Crystal; Space group; Method; Remark; Energy of mixing from TeSO4 and TeSeO4 in the Ima2 structure [meV/atom]
Te2SeSO8; Cm; r2SCAN meta-GGA; doubtful: the cell and its end members may not have kept one structure; -1.097